R-3m Bi4Se3(0001) on P63/mmc Ru(0001) by r2SCAN+rVV10 → W_sep 1.93 J/m², shortest interatomic distance across the interface 2.46 Å, contact potential difference -0.644 eV
I-42d CaGeN2(001) on Fm-3m KF(100) by r2SCAN+rVV10 → W_sep 0.733 J/m², shortest interatomic distance across the interface 2.27 Å, potential step due to the interface dipole 1.27 eV
monoclinic Cu2GeS3 (010) with an orthorhombic GdAlO3 (100) overlayer by r2SCAN+rVV10 → W_sep 1.33 J/m², shortest interatomic distance across the interface 1.86 Å, potential step due to the interface dipole -1.50 eV
Fm-3m PbS(110) on Cmc21 K2Se3(100), fit 2 by r2SCAN+rVV10 → W_sep 0.447 J/m², shortest interatomic distance across the interface 3.02 Å, potential step due to the interface dipole 0.156 eV
Fm-3m Cu(110) on P21/c NdCuS2(001) by r2SCAN+rVV10 (remark: this method failed a lab check: work of separation) → W_sep 1.42 J/m²
Fm-3m NaCl(110) on Ima2 Sr2In2O5(100) by r2SCAN+rVV10 → W_sep 0.678 J/m², shortest interatomic distance across the interface 2.25 Å
tetragonal TaBO4 (100) with a tetragonal AlInP2 (100) [zincblende (110)] overlayer by r2SCAN+rVV10 → W_sep 1.60 J/m², shortest interatomic distance across the interface 1.80 Å, potential step due to the interface dipole 0.197 eV
Pt (001) in contact with Li2O (111) by r2SCAN+rVV10 (remark: this method failed a lab check: a work of adhesion's change between two substrates) → W_sep 1.09 J/m², adhesion work (no more than twice the surface energy of the metal) 1.09 J/m², contact angle 124 deg
cubic BaTe (100) with a tetragonal NdSF (001) overlayer by r2SCAN+rVV10 → W_sep 0.358 J/m², shortest interatomic distance across the interface 3.22 Å, potential step due to the interface dipole 0.451 eV
Cmcm YSi(010) on Pbcn AlTaO4(010), fit 2 by r2SCAN+rVV10 (remark: this method failed a lab check: work of separation) → W_sep 1.73 J/m²
cubic CoO (100) with a cubic Fe3Al (100) overlayer by r2SCAN+rVV10 (remark: this method failed a lab check: work of separation) → W_sep 3.56 J/m²
tetragonal CuGaSe2 (103) with an orthorhombic CdP2 (100) overlayer by r2SCAN+rVV10 → W_sep 0.668 J/m², shortest interatomic distance across the interface 2.20 Å, potential step due to the interface dipole -0.559 eV